Calculated properties

At the r2SCAN level, a neutral Hf vacancy (site 1 of 2) in D024 HfPd3 (P63/mmc) (32-atom cell) shows an average nearest-neighbor outward relaxation at the defect site of -0.017 Å and a largest displacement of a host atom of 0.166 Å.
At the r2SCAN+rVV10 level, a P dopant on a Se site (next to 3 Pt) in HfPtSe₄ (P3̄m1) (1 out of 16) (remark: doubtful: it includes the strain energy of another functional's geometry) shows a substitution energy E_sub of 0.91 eV.
According to HSE03, a (112̄0)-oriented layered hexagonal ScN surface (film 5.5 angstroms in thickness) has an ionization potential (IP) of 3.57 eV.
According to r2SCAN, HfMoSi (Pnma) has a density of states N(E) averaged over approximately EF ± 0.4 eV of 0.400 states/eV per atom.
At the PET-MAD-S 1.6 (machine-learned potential) level, a neutral missing Al atom in ZrTaAlC (P3̄m1) (32-atom cell, chemical potentials of the pure elements) shows an energy of formation of 3.04 eV.
At the WC level, a (001)-oriented HfTa₂Si₆ surface (C222) (film 19.9 angstroms in thickness) (remark: doubtful: it includes the strain energy of another functional's geometry) shows a surface energy σ of 2.63 J/m².
According to PBEsol, MgZnSiS₄ (Imma) has an average electron effective mass of 0.52 mₑ.
At the r2SCAN level, the (311) surface of SrB6 (Pm-3m) (5.0 Å film) shows an average nearest-neighbor distance ⟨dNN⟩ of 1.834 Å, a vertical distance between the film's topmost and bottommost nuclei of 4.757 Å and a shortest interatomic distance of 1.611 Å.
At the PBEsol level, SrCaScVO₆ (I4̄) shows a highest zone-center phonon frequency of the computed cell of 798.0 cm-1.
According to PBE+D3(BJ), a sheet of SnPtSe4 (C2/m) (1 layer) has an ionization potential (IP) of 5.42 eV.
At the PBE level, corundum-type In2O3 (R-3c) shows a Hill-averaged shear modulus GH of 59.29 GPa, a Hill-averaged Young's modulus of 157.2 GPa, an elastic stiffness coefficient c11 of 257.4 GPa, an elastic stiffness coefficient c12 of 133.0 GPa, an elastic stiffness coefficient c13 of 98.89 GPa and an elastic stiffness coefficient c33 of 198.0 GPa. In experiments on In2O3 (phase not stated), the Young's modulus is 160.03 GPa (film, 298 K, crystallised by plasma bombardment at -800 V bias, on glass, 30 nm indentation depth, nanoindentation).
According to PBE, a Ti dopant on an In site in YScInN₃ (Imm2) (doped at 1 in 5, biaxially strained by -1% in the (100) plane) (remark: doubtful) has a calculated largest gap near EF of 0.666 eV.